We ran HSE06 hybrid DFT on the (F_{O}–Ca_{Y}) defect complex in cubic Y2O3 [Ia-3] (charge -1, spin 1/2, on the Y site with 6 O at a mean 2.28 Å, about C1 symmetry, nucleus: Ca with 5 O at 2.27 to 2.38 Å and 1 F at 2.30 Å, part of the defect, 4.24 Å from the atom with the most spin) (remark: the isotropic part lacks core polarization) and found that its ⁴³Ca principal hyperfine constant A1 (smallest in magnitude) is -1.78 MHz, its ⁴³Ca hyperfine tensor eigenvalue of intermediate absolute value is -1.80 MHz and its principal ⁴³Ca hyperfine coupling largest in magnitude is -2.06 MHz.